DFT results

cubic Ba2RuSnO6 (Fm-3m)
functional: GGA-PBEsol
magnetic moment: 0.21 Bohr magnetons per atom

Co10Pd5Ni (Pm), -1% uniaxial strain along [001]
functional: GGA-PBEsol
magnetic moment: 1.27 Bohr magnetons per atom

hexagonal CoCuAl2 (P-6m2)
functional: GGA-PBEsol
magnetic moment: 0.19 Bohr magnetons per atom

CoP2O6 (C2/c)
functional: GGA-PBE
magnetic moment: 0.33 Bohr magnetons per atom

hexagonal MnTe (manganese monotelluride) (P6_3/mmc), +2.25% [0001]/[11-20] shear strain
functional: GGA-PBEsol
magnetic moment: 0.00 Bohr magnetons per atom

hexagonal Sr3Mg3FeBi4 (P6_3mc)
functional: GGA-PBE
magnetic moment: 0.21 Bohr magnetons per atom

CrSe2 (P-3m1), +1.5% biaxial strain in the (0001) plane, other dimensions held
functional: LDA
magnetic moment: 0.73 Bohr magnetons per atom

rhombohedral CrF3 (chromic fluoride) (R-3c)
functional: GGA-PBE
magnetic moment: 0.75 Bohr magnetons per atom

orthorhombic AgFeO2 (silver iron oxide) (Cmcm), under uniaxial strain of +3% in the [100] direction
functional: GGA-PBE
magnetic moment: 0.00 Bohr magnetons per atom

tetragonal Mn2GaAlGe2 (P4mm), -0.8% equibiaxial strain in (110)
functional: GGA-PBEsol
magnetic moment: 0.56 Bohr magnetons per atom

CaFeSi2O6 (C2/c), spins alternating (001) planes
functional: GGA-PBE
magnetic moment: 0.00 Bohr magnetons per atom

GdVO4 (I41/amd), +2% biaxial strain in the (110) plane, other dimensions held
functional: GGA-PBE
magnetic moment: 1.17 Bohr magnetons per atom